HISS gives a substitutional Ge at the Ga dangling-bond site (three N neighbours) near the interface between SiO₂ and the polar faces of Al₀.₂₅Ga₀.₇₅N (depth 0.5 Å in Al₀.₂₅Ga₀.₇₅N from interface 1 between metal-polar (0001) Al₀.₂₅Ga₀.₇₅N and SiO₂) (remark: one site in one model; one charge is only metastable; the carrier is trapped on other atoms nearby; the same calculation in HSE06 missed its lab check) a transition level above valence band of Al0.25Ga0.75N (-1/-2) of 4.74 eV.

HISS predicts that a near-interface O_i at the Al₀.₂₅Ga₀.₇₅N(0001)/Al₂O₃ interface (4.8 Å into the Al0.25Ga0.75N from interface 1, the Ga face, (0001), of Al0.25Ga0.75N against Al2O3, bonded to 2 Al + 2 Ga at charge +2, bonded to 3 Al at charge -2) (remark: one site in one model; includes a wider rearrangement of the stack; the defect moves or rebonds away from this site; the same calculation in HSE06 missed its lab check) has a transition level above valence band of Al0.25Ga0.75N (+2/0) of 1.60 eV and a transition level above valence band of Al0.25Ga0.75N (0/-2) of 3.59 eV.